| Formula | Symmetry | Theory | Volume per atom [Å3/atom] |
|---|---|---|---|
| Y3Ni6Si2 | Im-3m | DFT-PBE | 15.3 |
| ordered Mg0.5Zn0.5S | R-3m | DFT-PBE | 17.2 |